First-principles data

When NbHfO₄ [P4̄m2] is calculated with LDA, the average DOS within approximately ±0.2 eV of the Fermi level is 0.648 states/eV per atom.
When MoWO₆ [P4/mmm] is calculated with PBE, the average volume per atom is 13.9 A^3/atom.